Calculations on polar orthorhombic (Pca21) Hf0.5Zr0.5O2 with Sc on 6.25% of the cation sites and compensating vacancies on 1.56% of the O sites ((111) film at 0% biaxial strain, one quasi-random Hf15Zr15Sc2O63 cell) with r2SCAN+rVV10 yield a mean Sc charge state from Bader partitioning, positive for electron loss of 2.12 e, a mean Hf charge state from Bader partitioning, positive for electron loss of 2.73 e, a mean Zr charge state from Bader partitioning, positive for electron loss of 2.69 e and a mean O charge state from Bader partitioning, positive for electron loss of -1.36 e.